Al<sub>4</sub>GeSnO<sub>10</sub> [No. 38]; r2SCAN (remark: without LO-TO splitting); highest phonon wavenumber at q = 0 (without LO–TO splitting) 901 cm⁻¹